DFT-r2SCAN predicts that the NbRu(123) surface (#71) has an E_surf of 2.37 J/m².
DFT-r2SCAN gives the YNiGa2(021) surface (#63) (spin polarization neglected) an E_surf of 1.45 J/m².
DFT-r2SCAN predicts that the Ga2Sn2S5(100) surface (#33) has an E_surf of 0.26 J/m².
DFT-r2SCAN gives the chalcopyrite AgAlSe2(211) surface an E_surf of 0.52 J/m².
DFT-r2SCAN gives the Lu2RuAl4Ge2(001) surface (#139) an E_surf of 0.96 J/m².
DFT-r2SCAN gives the (131) surface of Mg2RhIn5 (Cmcm) an E_surf of 0.59 J/m².
DFT-r2SCAN gives the Mo3MnB4(20-1) surface (#6) an E_surf of 2.98 J/m².
DFT-r2SCAN gives the Ta5W(11-2) surface (#12) an E_surf of 2.71 J/m².
DFT-r2SCAN gives the Sc3Pt4Al7(20-1) surface (#12) an E_surf of 1.55 J/m².
DFT-r2SCAN predicts that the pyrite-type MgTe2(201) surface (#205) has an E_surf of 0.42 J/m².
r2SCAN+rVV10 gives the ZnSnSb2(101) surface (#122) (remark: may be polar) an E_surf of 0.72 J/m².
r2SCAN+rVV10 predicts that the PaAu2(11-22) surface (#191) has an E_surf of 1.74 J/m².
r2SCAN+rVV10 gives the Ag2In2SiSe6(11-1) surface (#9) an E_surf of 0.44 J/m².
DFT-r2SCAN gives the (111) surface of Gd3Y13O24 (P1) an E_surf of 1.07 J/m².
DFT-r2SCAN gives the Bi3AuO6(111) surface (#10) an E_surf of 0.42 J/m².
DFT-r2SCAN predicts that the (331) surface of LiMgPdSn (F-43m) has an E_surf of 0.93 J/m².
DFT-r2SCAN predicts that the (321) surface of Mg3Zn12SnS16 (I-43m) (remark: perhaps lowered by a distortion) has an E_surf of 0.55 J/m².
DFT-r2SCAN gives the Mg2Ru5B4(120) surface (#55) an E_surf of 2.40 J/m².
DFT-r2SCAN predicts that the Mg12Cd4Te15Se(32-51) surface (#160) has an E_surf of 0.52 J/m².
DFT-r2SCAN gives the Rb3YF6(101) surface (#139) an E_surf of 0.04 J/m².
DFT-r2SCAN predicts that the Sc5GeTe4(101) surface (#12) has an E_surf of 0.57 J/m².
DFT-r2SCAN predicts that the Pt5SnSi(112) surface (#123) has an E_surf of 1.60 J/m².
r2SCAN+rVV10 gives the Zn5TeSe4(100) surface (#82) an E_surf of 0.65 J/m².
DFT-r2SCAN predicts that the Mn8Ni9Al18Bi(010) surface (#12) has an E_surf of 1.44 J/m².